When OsAsTe (space group F-43m) is calculated with DFT-r2SCAN, the D_calc is 9.97 g/cc, the decomposition energy (negative if stable) is 153 meV/atom and the cohesive energy per atom is 4.54 eV per atom. Experimentally, OsAsTe (arsenopyrite type, P21/c) has a density of 10.99 g/cm³ (298 K, X-ray density).

We ran r2SCAN+rVV10 on cubic K3TeF (space group Pm-3m, #221) and found that its D_calc is 3.09 g/cc, its decomposition energy (negative if stable) is -57 meV/atom and its cohesive energy per atom is 3.20 eV per atom.

When cubic nitrogen dioxide (space group Im-3, #204) is calculated with r2SCAN+D4, the D_calc is 2.01 g/cc and the decomposition energy (negative if stable) is -67 meV/atom. As measured, it has a density of 1.979 g/cm³ (solid, 78 K).

We ran PBE+D3 on triclinic Si2H4Cl3 (space group P1, #1) and found that its D_calc is 1.62 g/cc.

When alpha-lithium aluminum hexahydride is calculated with DFT-PBE, the D_calc is 1.02 g/cc, the decomposition energy (negative if stable) is -23 meV/atom and the cohesive energy per atom is 2.46 eV per atom. Experiment gives it a density of 1.02 g/cm³.

We ran r2SCAN+rVV10 on MgZn2BeTe4 (space group I-42m) and found that its D_calc is 5.04 g/cc, its decomposition energy (negative if stable) is 20 meV/atom and its cohesive energy per atom is 3.01 eV per atom.

We ran DFT-r2SCAN on trigonal Ti2TaGeB4 (space group P3m1, #156) and found that its D_calc is 7.68 g/cc, its decomposition energy (negative if stable) is 58 meV/atom, its cohesive energy per atom is 6.62 eV per atom and its total density of states (TDOS) at E_F is 0.27 per eV per atom.

When Eu3SnI8 (space group Pm) is calculated with r2SCAN+rVV10, the D_calc is 5.95 g/cc, the decomposition energy (negative if stable) is 33 meV/atom and the cohesive energy per atom is 3.35 eV per atom.

When PdPtBr4 (space group P42/m) is calculated with r2SCAN+rVV10, the D_calc is 6.17 g/cc, the decomposition energy (negative if stable) is 33 meV/atom and the cohesive energy per atom is 3.06 eV per atom.

We ran r2SCAN+rVV10 on orthorhombic Sn2OI2 (space group Ibam, #72) and found that its D_calc is 5.23 g/cc, its decomposition energy (negative if stable) is 73 meV/atom and its cohesive energy per atom is 3.36 eV per atom.

We ran r2SCAN+rVV10 on monoclinic GaSiBr3 (space group P2/m, #10) and found that its D_calc is 3.71 g/cc and its cohesive energy per atom is 3.14 eV per atom.

We ran DFT-r2SCAN on Hg2SiTe4 (space group I-4) and found that its D_calc is 6.75 g/cc, its decomposition energy (negative if stable) is -8 meV/atom and its cohesive energy per atom is 2.26 eV per atom.